Simulation summary

When the aluminum vacancy on a D022-structured Al3Ta surface with (001) orientation and an outermost Al layer (ideal bulk truncation, energetically most favorable termination) is calculated with RPBE (remark: the same calculation in r2SCAN missed its lab check on pure metals' adatoms; this ideal face wouldn't be stable in equilibrium), the hopping barrier is 0.45 eV.

We ran PBEsol on the band of the Si-N stretch of NH2 bonded to Si (mixed with the motion of the slab's own bonds; one mode per cell) at the reacting site after the step N-H* + Hf(NEtMe)4 → N-Hf(NEtMe)3* + HNEtMe on α-cristobalite SiO2(101) surface with 4.9 NH2/nm² (1.6 nm² surface cell) (remark: not checked against measurements; one of several forms of this termination; the product may have lower forms; rough, from few k-points) and found that its in-plane infrared intensity I_x + I_y per cell is 40 km/mol.

We ran ωB97M-V//r2SCAN+rVV10 on the reaction PhPO3H2 → C6H6O3P* + H* (by O-H scission; PhPO3H2 = phenylphosphonic acid) on a-HfO2 (6.7 OH/nm²) (surface cell area 1.19 nm²) (remark: not checked against measurements; one patch of a glass that a learned potential made) and found that its E(adsorbed products) − E(separated reactants) is -2.53 eV.

We ran ωB97M-V//ωB97X-D3(BJ) on electron-impact ion-pair formation from gas-phase MoO2(OH) giving MoO(OH)⁺ and O⁻ (remark: not checked against measurements; unsure, as CCSD(T) disagrees) and found that its thermochemical threshold at 0 K is 12.54 eV.

When AlCl adlayer on the Ru(0001) surface (supercell area of 1.02 nm²) is calculated with optB88-vdW//rev-vdW-DF2 (remark: not checked against measurements), the average binding energy per adsorbate at 1.0 per nm², with negative meaning bound is -3.00 eV, the average binding energy per adsorbate at 7.9 per nm², with negative meaning bound is -3.34 eV and the average binding energy per adsorbate at 8.8 per nm², with negative meaning bound is -3.18 eV.

We ran PBE0-D3(BJ) on r2SCAN+rVV10 geometries on one H2 molecule in organosilicate glass (SiCOH) with CH2 as a quarter of its bridges (modelled as Si32C16O48H32) (at one cell's bottleneck, in a ring of 8 Si, 2 C and 6 O atoms, centred 1.54 Å from the nearest atom of the undisturbed glass, closest contact H to H 2.17 Å) (remark: not checked against measurements; the glass is a bond-switching model; the top is approximate, as no saddle converged) and found that its permeation barrier (highest point on the lowest-barrier path through the glass, relative to the free gas) is 0.21 eV and its diffusion barrier (highest point on the lowest-barrier path through the glass, relative to the lowest-energy site) is 0.36 eV.

When missing O atom near the interface of amorphous HfO2 with amorphous InGa3Zn2O8 (6.3 Å into the amorphous InGa3Zn2O8 from interface 2, total charge +2, reaction: H in the O vacancy + H on a nearby anion → the vacancy + H2) is calculated with r2SCAN (remark: one path at one site in one model; may include a change elsewhere in the stack; not checked against measurements), the E_a (forward) is 2.32 eV, the activation energy of the reverse reaction is 0.31 eV and the energy difference between final and initial states, E_f − E_i is 2.01 eV.

When wz-Al0.67Sc0.33N with a cation-site Lu concentration of 12.5% (zero external stress, random alloy modelled by one Al26Sc16Lu6N48 SQS, no domain walls) is calculated with LDA (remark: the same calculation in r2SCAN+rVV10 missed its lab check), the piezo coefficient d33 is 65.9 pm/V, the piezo coefficient d31 is -23.1 pm/V, the piezo coefficient d15 is -1.8 pm/V and the effective thin-film piezoelectric constant d33,f, clamped in plane, along c is 22.72 pm/V.

We ran RPBE on Cu_6 on TiN(111) with the next N plane completely substituted by F (most favorable adsorption geometry found, cluster unreacted with the surface) (remark: the same calculation in r2SCAN+rVV10 missed its lab check; the program warned about an electronic state; an idealized termination) and found that its binding energy of one atom to the rest of the adsorbed cluster, relative to an isolated adatom (positive if bound) is 2.57 eV.

We ran transition-state theory with Eckart tunneling on ωB97M-V//ωB97X-D3(BJ) on gas-phase abstraction from InCl3 by CH3 to form InCl2 and CH3Cl and found that its log10 rate constant (cm3 molecule-1 s-1, 100 °C, high-P limit) is -20.2, its log10 rate constant (cm3 molecule-1 s-1, 200 °C, high-P limit) is -18.4, its log10 rate constant (cm3 molecule-1 s-1, 300 °C, high-P limit) is -17.2 and its log10 rate constant (cm3 molecule-1 s-1, 400 °C, high-P limit) is -16.3.

We ran PBEsol on wz-AlN with a cation-site Gd concentration of 8.33% ((0001) film, 0% biaxial strain, one Al44Gd4N48 SQS, single-domain) (remark: not checked against measurements) and found that its e33 is 1.71 C/m2, its e31 is -0.67 C/m2, its e15 is -0.37 C/m2 and its piezoelectric modulus e31,f of a laterally clamped film is -1.31 C/m2.

When the Be_{i} defect in gallium nitride (lowest formation energy configuration for each q) is calculated with HSE06 (remark: not checked against measurements), the charge-state +2 relaxation volume, Fermi level pinned to the valence band edge is 7.1 Å³, the charge-state +2 relaxation volume, Fermi level pinned to the conduction band edge is 19.3 Å³, the linear strain dependence of the formation energy under in-plane biaxial tension on (001), defect charge +2, Fermi level pinned at the valence band edge is -122 meV/% and the linear coefficient of E_f(ε) for uniaxial stress in the [100] direction, ε > 0 in tension, charge state +2, ε_F at the VBM is -42 meV/%.

When the reaction InCp → C5H4In* + H* (by C-H scission; InCp = (cyclopentadienyl)indium) on Mo (110), bare (surface cell area 1.12 nm²) is calculated with rev-vdW-DF2//r2SCAN+rVV10 (remark: not checked against measurements), the E(adsorbed products) − E(separated reactants) is -2.98 eV.

We ran ωB97M-V/C-PCM//B3LYP-D4 on aqueous Si-O bond rupture in the Si(NHSiH3)2(OH)-OSiH3 cluster model of Si oxynitride with HF and H3O⁺ as co-reactants (1 M pre-complexed etchant, +3 explicit H2O, associative route) (remark: this method missed its lab check; the change with temperature is unreliable) and found that its log10 of the pseudo-first-order Eyring rate constant per bond in s⁻¹ at 80 °C and 1 mol/L preassociated etchant is 6.7.

We ran HSE06 on r2SCAN geometries on an O atom (bonded to 4 In; 3.25 Å from the defect) at an O vacancy (charge 0; the missing O was bonded to 2 In and 2 Zn; nearest metals In at 1.6 Å, In at 1.9 Å, Zn at 2.4 Å, Zn at 3.1 Å and Ga at 3.6 Å) in amorphous InGaZnO4 of low density (5.53 g/cm³) (remark: such values missed their lab check; a learned potential made the glass) and found that its ¹⁷O NMR quadrupolar coupling parameter C_Q is -1.24 MHz.

We ran HSE06 on interstitial H near the interface of SiO2 on Si(001) under 1.5% biaxial compression (8.3 Å into Si from interface 1, 2 Si bonds at q = +1, 1 Si bonds at q = -1) (remark: one site in one model) and found that its total spin magnetisation in charge state 0 is 1 μB, its shortest bond length of the H atom, to Si, charge state 0 is 1.617 angstrom, its Q(H) from IAO analysis, charge state 0 is -0.11 e and its largest atomic Hirshfeld spin population, on Si, charge state 0 is 0.19 μB.

We ran r2SCAN+rVV10 on epitaxial Mo strained to the in-plane lattice of Au(111) (2 atomic layers) and found that its surface work function is 4.22 eV, its nearest-neighbour distance between first-layer atoms and substrate Au atoms is 2.82 angstrom, its net Bader charge per atom of the first layer is 0.33 e, its absolute Hirshfeld spin moment per atom of the top layer is 0.00 μB and its d-band center (ε_d) of the topmost layer relative to E_F is -0.12 eV.

We ran PBEsol (partly with r2SCAN force constants) + T-matrix and Boltzmann transport on the N_{C} defect in cubic diamond (carbon) (1 × 10²⁰ cm⁻³ neutral defects, each with 1 unpaired spin) (remark: the same calculation in r2SCAN missed its lab check; leaves out scattering by the defect's spin or reorientation; from a small supercell, whose images affect the defect strongly) and found that its lattice thermal conductivity at 300 K with defect scattering from the mass difference only is 2220 W m-1 K-1 and its lattice thermal conductivity at 300 K with defect scattering from force-constant changes only is 1180 W m-1 K-1.

We ran LAK ΔSCF on r2SCAN geometries on a Ga atom (neighbours O at 1.83, 1.89 and 1.92 Å; H at 1.60 Å; nearest metal Zn at 2.81 Å; 1.6 Å from the defect) at an O vacancy holding two H (charge 0; as two H on metals; the missing O was bonded to 1 Ga and 3 Zn; nearest metals Ga at 1.8 Å, Zn at 2.0 Å, Zn at 2.2 Å, Zn at 2.2 Å and Ga at 3.0 Å) in amorphous InGaZnO_x (In/Ga/Zn molar ratio 1/3/2) (remark: not checked against measurements; a learned potential made the glass) and found that its Ga 2p core-level binding energy shift relative to the Ga average in the defect-free film is 0.29 eV.

When HF + SiCl(OH)2(NHSiH3) → SiH3(NH2) + SiFCl(OH)2 (in water) (pure water as a continuum only, non-dissociated solutes at 1 mol/L) is calculated with DLPNO-CCSD(T)/CBS//B3LYP-D4 plus ωB97M-V/SMD solvation (remark: checked against only a few measurements; the continuum hydrates HF too weakly), the ΔG at 25 °C is -60.9 kJ/mol.

When NH3 + Si(OH)2(OSiH3)2 → Si(OH)2(NH2)(OSiH3) + SiH3(OH) (in water) (pure water as a continuum only, non-dissociated solutes at 1 mol/L) is calculated with DLPNO-CCSD(T)/CBS//B3LYP-D4 plus ωB97M-V/SMD solvation (remark: checked against only a few measurements), the ΔG at 25 °C is 53.1 kJ/mol.

We ran ωB97M-V//ωB97X-D3(BJ) on the reaction Sn(SiCl3)Cl3(g) + e⁻ → SnCl3(g) + SiCl3⁺(g) + 2e⁻ (remark: not checked against measurements) and found that its thermochemical threshold at 0 K is 10.39 eV.

We ran LC-ωPBE-D3(BJ)/SMD//B3LYP-D4 on the aqueous cleavage of the Si-As bond of Si(OH)3-AsH2 (a cluster model of arsenic-doped silicon) by water (neat H₂O, 3 added explicit H₂O, associative route other than the lowest-lying one located) (remark: this method missed its lab check) and found that its Δ‡G at 25 °C (greatest increase from the reactants or any preceding local minimum) is 79.6 kJ/mol.

We ran r2SCAN+rVV10 on O/β-Si3N4(0001) (bare surface) (θ = 0.67 nm⁻²) (remark: the surface is metastable, as it has a lower form; a bond of the surface opens) and found that its E_def,surf is 4.33 eV, its interaction energy between the distorted adsorbate and distorted surface is -8.75 eV, its nonlocal dispersion contribution to the adsorption energy is -0.09 eV, its adsorption ΔZPE is 0.10 eV and its highest adsorbate harmonic frequency is 871 1/cm.